formula & symmetry & theory & shear modulus of elasticity [GPa] & modulus of elasticity in tension [GPa] & Poisson's ratio (μ) & density [g/cc] & bulk modulus B [GPa] & Ranganathan–Ostoja-Starzewski anisotropy index \\
\hline
intermetallic Cr8Mn & No. 139 & DFT-r2SCAN & 108 & 223 & 0.04 & 6.62 & 80.2 & 0.04 \\
intermetallic Ca2Zn3Ga & No. 8 & DFT-r2SCAN & 33.9 & 83.8 & 0.23 & 4.62 & 52.1 & 0.39 \\
barium indium tungsten oxide (Ba2InWO6) & No. 139 & r2SCAN+U & 79.2 & 203 & 0.29 & 7.82 & 158 & 0.09 \\
intermetallic ScZr2Ru4Ga & No. 166 & DFT-r2SCAN & 77.4 & 204 & 0.32 & 9.08 & 187 & 0.17 \\
intermetallic Ta3Cr8In & No. 156 & DFT-r2SCAN & 90.7 & 242 & 0.33 & 10.8 & 239 & 0.13 \\
iridium diboride & No. 59 & DFT-r2SCAN & 105 & 282 & 0.34 & 12.4 & 286 & 1.5 \\
Ba2V3O8(OH) & No. 11 & r2SCAN+U & 39.7 & 102 & 0.29 & 4.63 & 81.3 & 0.34 \\
C12H10CoN8 & P-1 & r2SCAN+rVV10 & 7.7 & 19.9 & 0.29 & 1.75 & 14.6 & 3.2 \\